First-principles data

According to BEEF-vdW on rescaled rev-vdW-DF2 geometries, the Al<sub>3</sub>Ti(110) slab with one Ni atom substituted at the Ti site 1.3 Å below its Al-terminated surface (remark: the same calculation in rev-vdW-DF2 missed its lab check on pure metals) has a substitution energy E<sub>sub</sub> (Ni from FM bulk Ni, Ti to bulk Ti) of 1.02 eV and an impurity segregation energy, E(this site) − E(same site type 4.0 Å deep) of 0.24 eV.
At the RPBE//rev-vdW-DF2 level, the reaction NbH2* → NbH* + H* on Si-terminated NbSi2(10-12) (remark: the surface itself rearranges) shows an E<sub>TS</sub> − E<sub>IS</sub>, with the adsorbed reactant as initial state of 0.43 eV.
According to LC-ωPBE-D3(BJ)/SMD//B3LYP-D4 with no outer waters, the aqueous conversion of [Hf(SO3)(OH)2(H2O)3] (pentagonal bipyramidal, singlet, ligand bound by 2 O) to [Hf(HSO3)(OH)3(H2O)2] (octahedral, singlet, ligand bound by 1 O, protonated at O) (balanced by liquid water; ligand, in any protonation state: sulfite) (remark: not checked against measurements) has a ΔG°(25 °C) of -3.4 kJ mol⁻¹.
According to B2GP-PLYP-D3(BJ)//ωB97X-D3(BJ), the gas-phase dissociative ionization e⁻ + ZnEt(OtBu) → Zn(OtBu) + C2H5⁺ + 2 e⁻ (remark: not checked against measurements) has a 0 K thermochemical limit for the reaction of 11.00 eV.